First-principles data

Calculations on BaYSb in I4/mmm with WC yield a calculated bandgap energy of 0.00 eV.
With HSE06, we obtain for TaAg2Al5 in I4/mmm a calculated bandgap energy of 0.00 eV.
Calculations on ordered Hg0.5Mg0.25Zn0.25Se in Fmm2 with HSE06 yield a calculated bandgap energy of 1.22 eV.
With r2SCAN, we obtain for Pt3Si in C2/m (-2% biaxial strain in the (100) plane) a calculated bandgap energy of 0.00 eV.
With HSE06, we obtain for IrCoNi2Al4 in I4mm a calculated bandgap energy of 0.00 eV.
In experiments on unstrained SiC (6H, P63mc), the band gap is 3.0 eV (300 K). Calculations on moissanite-6H (SiC) (+3.6% shear strain between [11-20] and [1-100]) with PBEsol yield a calculated bandgap energy of 1.57 eV.
With HSE06, we obtain for ordered Hf0.2Zr0.6Ti0.2O2 in R3m a calculated bandgap energy of 3.59 eV.
With mBEEF, we obtain for MgV2O2F8 in C2/m (at 1 GPa) a calculated bandgap energy of 3.60 eV.